{"formula": "RhMnLaP2", "sg": "I-4m2", "xc": "r2SCAN", "cell volume per atom [Å3/atom]": 17.9}
{"formula": "IrNiCrV", "sg": "Pmmm", "xc": "r2SCAN", "⟨q_Bader⟩(V) [e]": 1.08, "⟨q_Bader⟩(Cr) [e]": 0.70, "⟨q_Bader⟩(Ni) [e]": -0.41, "⟨q_Bader⟩(Ir) [e]": -1.37}
{"formula": "Li3HF2", "sg": "P3m1", "xc": "r2SCAN", "enthalpy of formation [eV per atom]": -2.22}
{"formula": "InTiZr2O", "sg": "P4/mmm", "xc": "r2SCAN", "hyperbolic bandwidth [eV]": 0.00, "average imaginary part of the interband relative permittivity (800–2500 nm)": 36}
{"formula": "CsLi2I3", "sg": "P-4m2", "xc": "r²SCAN+rVV10", "E_above_hull [meV/atom]": 5, "cohesive energy [eV per atom]": 2.90, "ρ [g/cm3]": 3.96, "formation energy per atom including spin-orbit coupling [eV per atom]": -1.491}
{"formula": "MgSb2O4", "sg": "P42/mbc", "xc": "r2SCAN", "conduction-band effective mass parallel to the ab plane [m₀]": 3.6, "conduction-band effective mass along c [m₀]": 0.42}
{"formula": "K2CmCl5", "sg": "Pnma", "xc": "r²SCAN+rVV10", "enthalpy of formation [eV per atom]": -2.52}
{"formula": "Ba3P3I2", "sg": "Pnma", "xc": "r²SCAN+rVV10", "P–P nearest-neighbor distance [Å]": 2.14, "Ba–P nearest-neighbor distance [Å]": 3.14, "Ba–I nearest-neighbor distance [Å]": 3.47}
{"formula": "Ag5Zr", "sg": "C2/m", "xc": "r2SCAN", "elastic modulus c11 [GPa]": 171, "elastic modulus c12 [GPa]": 72.2, "elastic modulus c13 [GPa]": 73.1, "elastic modulus c22 [GPa]": 149, "elastic modulus c23 [GPa]": 94.3, "elastic modulus c33 [GPa]": 155}
{"formula": "TiGaCuTe3", "sg": "P21/m", "xc": "r²SCAN+rVV10", "density of states at the Fermi energy including spin-orbit interaction [per eV per atom]": 0.11}
{"formula": "PbInIO6", "sg": "P312", "xc": "HSE06", "calculated band gap E_g [eV]": 3.06}
{"formula": "Al3ZnCu4La2", "sg": "P-4m2", "xc": "r2SCAN", "enthalpy of formation [eV per atom]": -0.35}
{"formula": "FeYGe2O7", "sg": "C2/m", "xc": "r²SCAN+U", "⟨V_Bader⟩(Y) [Å³]": 12.9, "⟨V_Bader⟩(Fe) [Å³]": 8.0, "⟨V_Bader⟩(Ge) [Å³]": 7.5, "⟨V_Bader⟩(O) [Å³]": 14.3}
{"formula": "In4Au3Ca2Ge2", "sg": "Cmmm", "xc": "r2SCAN", "real dielectric function ε_1(633 nm)": -3.4, "imaginary part of the dielectric function at 633 nm": 18}
{"formula": "TaW3", "sg": "Cmcm", "xc": "r2SCAN", "lightness (L*)": 78, "CIELAB a* (+ red, − green)": 3, "yellowness (b*)": 2, "C*_ab": 4}
{"formula": "Ga2Ru3V", "sg": "P4/mmm", "xc": "r2SCAN", "electric field gradient V_zz at V [×10²¹ V/m²]": 2.05, "electric field gradient asymmetry η at the vanadium nucleus": 0.00, "V quadrupolar coupling constant C_Q (absolute value) [MHz]": 2.58, "highest-frequency V NQR line [MHz]": 0.553, "electric field gradient V_zz at Ga [×10²¹ V/m²]": -0.84, "electric field gradient asymmetry η at the gallium nucleus": 0.00}
{"formula": "Pt2LaSi", "sg": "Cmcm", "xc": "r2SCAN", "density of states at the Fermi energy including spin-orbit interaction [per eV per atom]": 0.58, "spin-orbit-corrected cohesive energy E_coh [eV per atom]": 5.91}
{"formula": "In4Ag3PtBa2", "sg": "P-4m2", "xc": "r2SCAN", "⟨q_Bader⟩(Ba) [e]": 1.31, "⟨q_Bader⟩(Pt) [e]": -1.17, "⟨q_Bader⟩(Ag) [e]": -0.63, "⟨q_Bader⟩(In) [e]": 0.11}
{"formula": "Nb2LiO5", "sg": "Cmcm", "xc": "r2SCAN", "ω_p [eV]": 1.89, "r.m.s. Fermi speed [×10⁵ m/s]": 3.51, "resistivity–mean free path product (ρλ) [×10⁻¹⁶ Ω m²]": 48.6, "lowest Drude plasma frequency [eV]": 0.26, "plasma frequency along the direction where it is highest [eV]": 3.19, "ρλ along the most favorable axis [×10⁻¹⁶ Ω m²]": 17.1}
{"formula": "CrIrPt2", "sg": "P4mm", "xc": "r2SCAN", "⟨q_Bader⟩(Cr) [e]": 1.04, "⟨q_Bader⟩(Ir) [e]": -0.43, "⟨q_Bader⟩(Pt) [e]": -0.31}
{"formula": "PdTlBr3", "sg": "C2/c", "xc": "r²SCAN+rVV10", "calculated direct band gap [eV]": 0.99, "calculated E_gap with SO coupling [eV]": 0.71}
{"formula": "Fe4ZrGe2", "sg": "Pnnm", "xc": "r2SCAN", "modulus of rigidity [GPa]": 65.5, "elastic modulus [GPa]": 171, "Poisson's ratio ν": 0.31, "ρ [g/cm3]": 7.66, "modulus of hydrostatic compression [GPa]": 146, "universal anisotropy index A^U": 0.87}
{"formula": "Cu3Ag3Zn2", "sg": "Pm", "xc": "r2SCAN", "worst-axis ρ_0λ [×10⁻¹⁶ Ω m²]": 11.2}
{"formula": "Ag4Te2Se", "sg": "C2/m", "xc": "r2SCAN", "⟨q_Bader⟩(Ag) [e]": 0.24, "⟨q_Bader⟩(Te) [e]": -0.15, "⟨q_Bader⟩(Se) [e]": -0.65}
{"formula": "TiCe3Rb3S8", "sg": "R-3m", "xc": "r²SCAN+rVV10", "magnetization M [Bohr magnetons per atom]": 0.20}
{"formula": "Cu6SnGe", "sg": "P-6m2", "xc": "r2SCAN", "small-sphere absorption in water over the 400–700 nm range [μm²/μm³]": 17, "small-sphere absorption in water over the 700–1350 nm range [μm²/μm³]": 5.1}
{"formula": "C12H11IN2S", "sg": "Cc", "xc": "r²SCAN+rVV10", "electric field gradient V_zz at S [×10²¹ V/m²]": 19.5, "electric field gradient asymmetry η at the sulfur nucleus": 0.81, "S quadrupolar coupling constant C_Q (absolute value) [MHz]": 32.7, "highest-frequency S NQR line [MHz]": 18.1, "electric field gradient V_zz at I [×10²¹ V/m²]": -4.64, "electric field gradient asymmetry η at the iodine nucleus": 0.82}
{"formula": "Na2Co5Mo4O16Cl4", "sg": "P-1", "xc": "r²SCAN+U", "enthalpy of formation [eV per atom]": -1.74}
{"formula": "CsRbAgCl4", "sg": "Cmcm", "xc": "r²SCAN+rVV10", "electric field gradient V_zz at Cs [×10²¹ V/m²]": -0.21, "electric field gradient asymmetry η at the cesium nucleus": 0.04, "Cs quadrupolar coupling constant C_Q (absolute value) [MHz]": 0.017, "highest-frequency Cs NQR line [MHz]": 0.004, "electric field gradient V_zz at Rb [×10²¹ V/m²]": -0.45, "electric field gradient asymmetry η at the rubidium nucleus": 0.04}
{"formula": "Ga3Ti2Hf4C3", "sg": "C2/c", "xc": "r2SCAN", "centroid of the occupied Ga 4p PDOS (E_F = 0) [eV]": -2.38, "C 2p orbital occupancy per atom": 3.3, "centroid of the occupied C 2p PDOS (E_F = 0) [eV]": -3.47}
{"formula": "UEuBa2O6", "sg": "P21/c", "xc": "r2SCAN", "magnetization M [Bohr magnetons per atom]": 0.70}
{"formula": "Au3Ni2Hf3", "sg": "P-62m", "xc": "r2SCAN", "wavelength at the reflectance minimum [nm]": 490, "dip reflectance [%]": 42}